Calculated properties

DFT-PBEsol gives the (1 0 1) facet of NiS (nickel(II) sulfide) (P42/mmc) (film 11.4 angstroms in thickness) a surface energy of 0.7 J/m2.
SevenNet-0 (machine-learned potential) predicts that the (0001) facet of corundum-type titanium(III) oxide (R-3c) (film 4.6 angstroms in thickness) has a surface energy of 1.0 J/m2.
PET-OMAD-S (machine-learned potential) gives the (1 1 1) facet of cuprite (cuprous oxide) (film 5.0 angstroms in thickness) a surface energy of 0.9 J/m2.
rigid-ion Morse (force field) gives the (11-20) facet of α-lithium aluminate (film 12.7 angstroms in thickness) a surface energy of 2.6 J/m2.